Simulation summary

Task: estimate the PET-OMAD-S (machine-learned potential) result for In2Ag3Au3Sb2 (space group P21/m, No. 11) (superlattice period 2 + 2) (remark: doubtful: it relaxed to a cell whose proportions differ from the given one's by over 8%).
Answer: volume 20 Å³ per atom

Task: estimate the HSEsol result for CsKBa2Sb2 (space group P-3m1, No. 164) (superlattice period 1 + 1).
Answer: orientationally averaged effective hole mass (harmonic average) 0.178 mₑ, shear modulus (VRH average) 15.71 GPa, VRH-averaged elastic modulus E 38.79 GPa, largest normal-mode wavenumber at the simulation cell's Brillouin-zone center 112.4 cm⁻¹, VRH Poisson's ratio 0.234 and longitudinal sound speed in the polycrystalline material 3.044 km/s

Task: estimate the r2SCAN-L result for tantalum mononitride (TaN) (space group P63/mmc, No. 194) (remark: doubtful: it includes the strain energy of another functional's geometry).
Answer: enthalpy of formation -1.2 eV atom⁻¹
When TaN (hexagonal) is measured, the formation enthalpy is -251 kJ/mol (298 K).

Q: What does HSE06 hybrid DFT give for cubic zinc(II) selenide?
A: The mass density is 5.175 g/cc, the nearest-neighbor distance averaged over all atoms is 2.469 Å, the lattice parameter a is 5.701 Å and the avg. distance from Se to its 4 NNs is 2.469 Å.
Experimentally, it has a density of 5.263 g/cm³ and a = 5.66 Å (cF8).

Task: estimate the DFT (PBEsol) result for L12 NbCo3 (space group Pm-3m, No. 221).
Answer: density of states N(E) averaged over approximately E_F ± 0.4 eV 1.081 states/eV per atom

Task: estimate the revTPSS result for OsRuAl4 (space group Pmc21, No. 26) (superlattice period 1 + 1).
Answer: density of states N(E) averaged over approximately E_F ± 0.4 eV 0.384 states/eV per atom

Q: What does rev-vdW-DF2 give for HfVSe4 (space group P-3m1, No. 164) (superlattice period 1 + 1)?
A: The density of states N(E) averaged over approximately E_F ± 0.4 eV is 0.498 states/eV per atom, the spin polarization near the Fermi level is 59.50 % and the largest local spin magnetic moment μ_spin is 1.211 Bohr magnetons.

Task: estimate the DFT (PBEsol) result for TiCo2CuAlGa (space group Pmm2) (1 + 1 superlattice).
Answer: density of states N(E) averaged over approximately E_F ± 0.4 eV 0.580 states/eV per atom

Task: estimate the DFT (PBEsol) result for Hg3ZnS2Te2 (space group P3m1, No. 156).
Answer: volume 28 Å³ per atom

Task: estimate the HSE06 hybrid DFT result for CdZn2BiSb (space group P3m1, No. 156) (superlattice period 1 + 1) (remark: doubtful: it includes the strain energy of another functional's geometry).
Answer: enthalpy of formation 0.0 eV atom⁻¹

Task: estimate the AM05+SOC result for Ta2Pd5Ir5 (space group P2/m, No. 10) (superlattice period 1 + 1).
Answer: calculated bandgap energy 0.0 eV

Task: estimate the HSE06 hybrid DFT result for K4Sn2Ge2As2SbP (space group Cm) (1 + 1 superlattice).
Answer: calculated bandgap energy 0.6 eV

Q: What does r2SCAN meta-GGA give for TaCoNiSi3 (space group R3m, No. 160)?
A: The lattice parameter a is 3.858 Å, the unit-cell parameter c is 19.39 Å, the mass density is 7.631 g/cc, the nearest-neighbor distance averaged over all atoms is 2.340 Å and the avg. distance from Ta to its 10 NNs is 2.627 Å.

Task: estimate the r2SCAN+D3(BJ) result for a two-dimensional structure of WSTe (2L, parallel, top-layer S over bottom-layer Te) (remark: doubtful: the gap is so narrow that the bands may be crossed or inverted).
Answer: calculated bandgap energy 0.0 eV

Task: estimate the DFT (PBEsol) result for BaPbTi2S6 (space group P4/mmm, No. 123) (superlattice period 1 + 1).
Answer: density of states N(E) averaged over approximately E_F ± 0.4 eV 0.278 states/eV per atom

Q: What does HSE06 hybrid DFT give for MoSi2-type Cr2Al (remark: doubtful: the cells may be in different spin or electronic states, so their differences needn't come from the stated change)?
A: The VRH-averaged elastic modulus E is 332.1 GPa.